Simulation summary

N on O's site with added H near the interface of amorphous Al2O3 on amorphous InGa3Zn2O8, 0.2 Å into the amorphous InGa3Zn2O8 from interface 1 | HSE (remark: one site in one model; shallow levels aren't counted; the passivant doesn't stay bonded at the defect; includes a wider rearrangement of the stack; a more oxidized form may be more stable; its depth differs with its charge) | stable charge state at the VBM of amorphous InGa$_3$Zn$_2$O$_8$ 6 e | thermodynamically stable charge state for E$_F$ at the a-InGa$_3$Zn$_2$O$_8$ CBM 0.00 e
W_Ga near the a-HfO$_2$/a-InGa$_3$Zn$_2$O$_8$ interface, 0.9 Å into the amorphous InGa3Zn2O8 from interface 2, at a site bonded to 4 O | HSE (remark: one site in one model; shallow levels aren't counted; includes a wider rearrangement of the stack) | stable charge state at the VBM of amorphous InGa$_3$Zn$_2$O$_8$ 3 e | thermodynamically stable charge state for E$_F$ at the a-InGa$_3$Zn$_2$O$_8$ CBM 2 e